First-principles data

| compound | case | method | remark | nuclear quadrupole coupling constant C_Q of ⁶⁷Zn [MHz] |
|---|---|---|---|---|
| a-Ga-Zn-O (cation ratio Ga:Zn = 1:2) | Zn atom (bonded to 4 O; 3.94 Å from the defect) at an O vacancy holding one H (charge -1; as H on metal; the missing O was bonded to 4 Zn; nearest metals Zn at 1.8 Å, Zn at 1.8 Å, Zn at 2.0 Å, Zn at 2.2 Å and Ga at 3.1 Å) | HSE06 on r2SCAN geometries | such values missed their lab check; a learned potential made the glass; it may ionize in a larger cell; metals trap two of the electrons, and in HSE06 such forms are almost never as stable as charge +1 | -19.0 |